With PBE+U, we obtain for the rubidium iron cobalt fluoride Rb₃FeCo₂F₉ (space group P6₃/mmc, No. 194) a total magnetic moment per atom of 0.40 μB/atom.

With LDA, we obtain for FeZnO2 (space group P-6m2) (on the lattice of MnZnO2) a total magnetic moment per atom of 1.01 μB/atom.